DFT results

PBE0 gives K$_{2}$SnF$_{6}$ (Fm$\bar{3}$m, No. 225) a calculated least direct gap of 8.76 eV, a density of 3.22 g/cm³ and an energy above competing phases of 51 meV/atom.

HSE06 hybrid DFT predicts that Lu$_{4}$Ni$_{3}$O$_{9}$ (P$\bar{1}$, No. 2) has a calculated least direct gap of 4.59 eV.

HSE06 hybrid DFT gives Pb$_{2}$ZnWO$_{6}$ (R3, No. 146) a calculated least direct gap of 3.97 eV.

r²SCAN+rVV10 predicts that AlCrO$_{3}$ (R3c, No. 161) has a calculated least direct gap of 2.88 eV.

HSE06 hybrid DFT gives Ga3Se2S (P3m1) a calculated least direct gap of 2.17 eV.

r2SCAN meta-GGA predicts that Tl2CdPdF6 (Fm-3m) has a calculated least direct gap of 1.82 eV.

HSE06 hybrid DFT predicts that RbCu$_{3}$O$_{2}$ (P$\bar{3}$m1, No. 164) has a calculated least direct gap of 2.82 eV.

HSE06 hybrid DFT predicts that BiIO$_{4}$ (C2/m, No. 12) has a calculated least direct gap of 4.04 eV.

r2SCAN meta-GGA gives Na$_{2}$ScSbS$_{4}$ (P2/m, No. 10) a calculated least direct gap of 1.75 eV.

In experiments on RbAuF4 (I4/mcm), the density is 5.25 g/cm³ (KBrF4 type, powder, X-ray density). HSE06 hybrid DFT predicts that RbAuF4 (I4/mcm) has a calculated least direct gap of 4.86 eV and a density of 4.97 g/cm³.

HSE06 hybrid DFT predicts that BiReO$_{5}$ (P2$_{1}$, No. 4) has a calculated least direct gap of 3.90 eV.

HSE06 hybrid DFT predicts that KCuTe (P6$_{3}$/mmc, No. 194) has a calculated least direct gap of 1.61 eV, a density of 4.35 g/cm³ and an energy above competing phases of -46 meV/atom.